Calculated properties

- Sb4Se3Te3 (space group Pm, monoclinic), 2D sheet, 1 layer: HSE06@PBE calculated lowest direct bandgap 1.237 eV